With r²SCAN, we obtain for monoclinic Ag₃In(AsO₄)₂ (#12) an elastic stiffness C44 of 13.8 GPa, an elastic stiffness C55 of 18.1 GPa, an elastic stiffness C66 of 15.5 GPa, an elastic stiffness C15 of 10.1 GPa, an elastic stiffness C25 of 8.5 GPa and an elastic stiffness C35 of 2.2 GPa.

Calculations on triclinic MnFe₄Ga (#2) with r²SCAN yield an elastic stiffness C24 of 3.3 GPa, an elastic stiffness C25 of 3.4 GPa, an elastic stiffness C26 of 43.5 GPa, an elastic stiffness C34 of -4.8 GPa, an elastic stiffness C35 of -45.6 GPa and an elastic stiffness C36 of -12.9 GPa.

Calculations on orthorhombic Pd₅Zn₃ (#65) with r²SCAN yield an elastic stiffness C44 of 54.7 GPa, an elastic stiffness C55 of 85.8 GPa and an elastic stiffness C66 of 81.4 GPa.

With r²SCAN, we obtain for monoclinic Pd₈SnBi₂ (#12) an elastic stiffness C44 of 39.3 GPa, an elastic stiffness C55 of 19.1 GPa, an elastic stiffness C66 of 37.2 GPa, an elastic stiffness C15 of -3.9 GPa, an elastic stiffness C25 of -2.6 GPa and an elastic stiffness C35 of 13.9 GPa.

With r2SCAN+U, we obtain for monoclinic NaNi(SO₄)F (#15) an elastic stiffness C11 of 116 GPa, an elastic stiffness C12 of 42.3 GPa, an elastic stiffness C13 of 40.2 GPa, an elastic stiffness C22 of 189 GPa, an elastic stiffness C23 of 54.1 GPa and an elastic stiffness C33 of 118 GPa.

With r²SCAN, we obtain for ThCoC2 (Amm2) an elastic stiffness C11 of 298 GPa, an elastic stiffness C12 of 115 GPa, an elastic stiffness C13 of 104 GPa, an elastic stiffness C22 of 360 GPa, an elastic stiffness C23 of 191 GPa and an elastic stiffness C33 of 314 GPa.

With r2SCAN+rVV10, we obtain for triclinic C₂₂H₂₈N₂O₄ (#2) an elastic stiffness C11 of 32.5 GPa, an elastic stiffness C12 of 6.6 GPa, an elastic stiffness C13 of 12.9 GPa, an elastic stiffness C22 of 33.0 GPa, an elastic stiffness C23 of 5.3 GPa and an elastic stiffness C33 of 17.3 GPa.

Calculations on orthorhombic LaYGaSi (#38) with r²SCAN yield an elastic stiffness C44 of 44.9 GPa, an elastic stiffness C55 of 36.5 GPa and an elastic stiffness C66 of 68.4 GPa.

Calculations on hexagonal Ta₃B₂P (#194) with r²SCAN yield an elastic stiffness C11 of 403 GPa, an elastic stiffness C12 of 118 GPa, an elastic stiffness C13 of 175 GPa, an elastic stiffness C33 of 430 GPa and an elastic stiffness C44 of 220 GPa.

Calculations on MgCrO4·5H2O (P-1) with r2SCAN+rVV10 yield an elastic stiffness C44 of 15.8 GPa, an elastic stiffness C55 of 23.1 GPa, an elastic stiffness C66 of 21.6 GPa, an elastic stiffness C14 of -0.2 GPa, an elastic stiffness C15 of -0.9 GPa and an elastic stiffness C16 of 1.8 GPa.

With r²SCAN, we obtain for hexagonal Na₃Ca₃AlP₄ (#186) an elastic stiffness C11 of 80.6 GPa, an elastic stiffness C12 of 31.6 GPa, an elastic stiffness C13 of 21.3 GPa, an elastic stiffness C33 of 94.8 GPa and an elastic stiffness C44 of 24.3 GPa.

With r²SCAN, we obtain for cubic Zr₄Ir₇Sn₆ (#229) an elastic stiffness C11 of 299 GPa, an elastic stiffness C12 of 128 GPa and an elastic stiffness C44 of 93.5 GPa.